DFT results

DFT-r2SCAN gives a Li(Ir) center in IrSn (P-3m1, #164) (1 out of 18) a D(E) averaged from about 0.4 eV below to about 0.4 eV above EF of 0.394 states/eV per atom. DFT-r2SCAN predicts that YPt2GaGe(100) surface (P4/nmm, #129) (6.2 Å thick layer) has a D(E) averaged from about 0.2 eV below to about 0.2 eV above EF of 0.546 states/eV per atom. DFT-r2SCAN predicts that a Ru(W) center in tetragonal BaWO4 (doped with 25% ruthenium) has a total spin magnetic moment of the cell of 2 μB and a largest atomic spin magnetic moment of 0.926 μB. DFT (LDA) gives a (0001)-oriented film of Ag4Cu (approx. thickness: 11 Å, orientation: {111} (parent cubic basis)) a D(E) averaged from about 0.2 eV below to about 0.2 eV above EF of 0.280 states/eV per atom. DFT-r2SCAN gives ZrTa2C3 (Immm, #71) a D(E) averaged from about 0.4 eV below to about 0.4 eV above EF of 0.267 states/eV per atom. DFT-HSE06 gives a N(S) center in Sc4ZnS2 (P2_1/m, #11) (1 out of 8) a D(E) averaged from about 0.4 eV below to about 0.4 eV above EF of 0.445 states/eV per atom. DFT-PBEsol gives SrGe2(11-20) surface (R-3m, #166) (8.2 Å thick layer) (remark: doubtful: the gap is so narrow that the bands may be crossed or inverted) a calculated energy gap of 0.06 eV. EV93 predicts that Fe4Co5 (I4/mmm) has a net spin moment of 2.19 Bohr magnetons per atom. DFT-PBEsol gives a neutral S vacancy in Pb2SSe (P4/mmm) (32-atom cell) a calculated electronic gap between occupied and empty levels of 0.000 eV. DFT-r2SCAN gives a neutral V(Mg) center in MgZn2S2Se (Cm, #8) (simulation box of 36 atoms) a mean radial displacement of the defect's first coordination shell (positive outward) of -0.015 angstrom and a displacement d_max of the most displaced host atom of 0.067 angstrom. N12-SX predicts that FrPbCO3F(11-20) surface (P-6m2, #187) (5.4 Å thick layer) has a CBM depth below vacuum of 1.10 eV. DFT-PBEsol predicts that Au4In2Sb(11-20) surface (R-3m, #166) (3.6 Å thick layer) has a surface energy per unit area of 0.62 J/m2. r²SCAN+SOC predicts that a Be(Cu) center in L12 AuCu3 (1 out of 24) has a substitutional energy of 0.07 eV. DFT-HSE06 gives a S(N) center (site 1 of 3) in Ti4CrC2N3 (R3m, #160) (1 out of 12) a largest atomic spin magnetic moment of 2.580 μB. revTPSS predicts that Mo2SSe3 (Pm) (remark: doubtful: it includes the strain energy of another functional's geometry) has a formation enthalpy of -0.63 eV/atom. DFT-PBEsol gives TaNb4Cu4Si4 (I4/m, #87) a D(E) averaged from about 0.4 eV below to about 0.4 eV above EF of 0.327 states/eV per atom.